Computed values

Au₆SnGe (space group Pmm2, No. 25), -2.4% biaxial strain in the (001) plane by r²SCAN+SOC → density of electronic states g(E) within roughly 0.2 eV on either side of the Fermi level 0.287 states/eV per atom
W₃Mo₂ (space group C2/m, No. 12), +1% biaxial strain in the (010) plane by GGA-PBEsol → density of electronic states g(E) within roughly 0.2 eV on either side of the Fermi level 0.530 states/eV per atom
Ni3Cu2Al5 (space group P4/mmm), +3% uniaxial strain along [110], other dimensions held by SCAN (remark: doubtful: the k-mesh, or the interpolation on it, may be too coarse) → density of electronic states g(E) within roughly 0.2 eV on either side of the Fermi level 0.266 states/eV per atom
TiNbO₄ (space group Cmmm, No. 65) by GGA-PBEsol → density of electronic states g(E) within roughly 0.2 eV on either side of the Fermi level 0.573 states/eV per atom